{"compound": "Na₃La₂ScSe₆", "space_group": "C2/m", "method": "r2SCAN+rVV10", "electron density-of-states effective mass [mₑ]": 1.1, "conduction band effective density of states N_c at room temperature [per cm³]": 2.9e+19, "gap to the next-higher conduction band [eV]": 0.23, "effective mass (holes) [mₑ]": 1.4, "hole DOS mass m_dh [mₑ]": 4.0, "N_v at room temperature [per cm³]": 2e+20}
{"compound": "CuZnP₄O₁₂", "space_group": "C2/c", "method": "r²SCAN", "electron density-of-states effective mass [mₑ]": 18, "conduction band effective density of states N_c at room temperature [per cm³]": 2e+21, "energy separation to the next conduction band of the same spin [eV]": 3.31, "hole DOS mass m_dh [mₑ]": 19, "N_v at room temperature [per cm³]": 2.1e+21, "separation of the two highest valence bands in the VBM spin channel [eV]": 0.63}
{"compound": "CsCa₂Br₅", "space_group": "Immm", "method": "r2SCAN+rVV10", "electron density-of-states effective mass [mₑ]": 0.75, "conduction band effective density of states N_c at room temperature [per cm³]": 1.6e+19, "gap to the next-higher conduction band [eV]": 0.45, "effective mass (holes) [mₑ]": 6.5, "hole DOS mass m_dh [mₑ]": 8.5, "N_v at room temperature [per cm³]": 6.3e+20}
{"compound": "BaGaH₄I", "space_group": "C2/m", "method": "r²SCAN", "electron density-of-states effective mass [mₑ]": 0.81, "conduction band effective density of states N_c at room temperature [per cm³]": 1.8e+19, "gap to the next-higher conduction band [eV]": 0.94, "effective mass (holes) [mₑ]": 2.8, "hole DOS mass m_dh [mₑ]": 4.4, "N_v at room temperature [per cm³]": 2.3e+20}
{"compound": "C15H11BrO3S", "space_group": "P-1", "method": "r2SCAN+rVV10", "electron density-of-states effective mass [mₑ]": 11, "conduction band effective density of states N_c at room temperature [per cm³]": 9.6e+20, "gap to the next-higher conduction band [eV]": 0.00, "effective mass (holes) [mₑ]": 19, "hole DOS mass m_dh [mₑ]": 12, "N_v at room temperature [per cm³]": 1e+21}
{"compound": "RbLiIrCl₆", "space_group": "P312", "method": "r2SCAN+rVV10", "electron density-of-states effective mass [mₑ]": 7.4, "conduction band effective density of states N_c at room temperature [per cm³]": 5.1e+20, "energy separation to the next conduction band of the same spin [eV]": 2.35, "energy separation to the opposite-spin conduction band minimum [eV]": 2.32, "effective mass (holes) [mₑ]": 5.0, "hole DOS mass m_dh [mₑ]": 3.3}
{"compound": "RbAs₂Cl₈", "space_group": "C2/m", "method": "r2SCAN+rVV10", "electron density-of-states effective mass [mₑ]": 8.8, "conduction band effective density of states N_c at room temperature [per cm³]": 6.5e+20, "energy separation to the next conduction band of the same spin [eV]": 2.58, "effective mass (holes) [mₑ]": 19, "hole DOS mass m_dh [mₑ]": 11, "N_v at room temperature [per cm³]": 9.5e+20}
{"compound": "C₁₀H₁₉NO", "space_group": "P2₁", "method": "r2SCAN+rVV10", "electron density-of-states effective mass [mₑ]": 2.6, "conduction band effective density of states N_c at room temperature [per cm³]": 1e+20, "gap to the next-higher conduction band [eV]": 0.07, "effective mass (holes) [mₑ]": 18, "hole DOS mass m_dh [mₑ]": 11, "N_v at room temperature [per cm³]": 9.5e+20}